formula & symmetry & theory & static relative permittivity \\
\hline
K₆F₄BrCl & C2/m & r2SCAN+D3(BJ) & 5.4 \\
KLuTe2 & R-3m & r²SCAN & 11.7 \\